{"formula": "Hf3AlN", "sg": "Cmcm", "case": "(110) surface, 9.5 Å film", "xc": "RPBE", "density of states within about 0.2 eV of the Fermi energy [states/eV per atom]": 0.801}
{"formula": "ZrN", "sg": "P63/mmc", "case": "(10-10) surface, 8.2 Å film", "xc": "DFT-LDA", "density of states within about 0.2 eV of the Fermi energy [states/eV per atom]": 0.371}
{"formula": "vulcanite (copper(II) telluride)", "sg": "Pmmn", "case": "2D sheet, number of layers: 3", "xc": "revPBE+D3(BJ)", "density of states within about 0.2 eV of the Fermi energy [states/eV per atom]": 0.363}
{"formula": "AuAg", "sg": "R3̄m", "case": "(101̄1) facet, 7.5-Å-thick slab", "xc": "GGA-PBEsol", "density of states within about 0.2 eV of the Fermi energy [states/eV per atom]": 0.289}
{"formula": "WC-type niobium mononitride", "case": "(112̄0) facet, 5.9-Å-thick slab", "xc": "DFT-LDA", "density of states within about 0.2 eV of the Fermi energy [states/eV per atom]": 0.651}
{"formula": "WC-type CrC", "sg": "P-6m2", "case": "(11-20) surface, 5.3 Å film", "xc": "optB88-vdW", "remark": "doubtful", "density of states within about 0.2 eV of the Fermi energy [states/eV per atom]": 0.733}
{"formula": "ZrNiGe2", "sg": "Pmn21", "case": "(100) surface, 7.9 Å film", "xc": "RPBE", "density of states within about 0.2 eV of the Fermi energy [states/eV per atom]": 0.610}
{"formula": "TiWAl₆", "sg": "C2/m", "case": "(010) facet, 7.6-Å-thick slab", "xc": "GGA-PBE", "density of states within about 0.2 eV of the Fermi energy [states/eV per atom]": 0.628}